Simulation summary

| compound | space group | method | result |
|---|---|---|---|
| V3O2F6 | P-1, no. 2 | r2SCAN+U | electron effective mass 8.00 electron masses |
| SrAgCrTe3 | P2_1/m, no. 11 | r2SCAN+rVV10 | Neel temperature 123 K; mean field temperature 329 K; Curie Weiss temperature 304 K; magnon bandwidth 90 meV; fastest magnon speed 5.9 km/s; slowest magnon speed 1.4 km/s |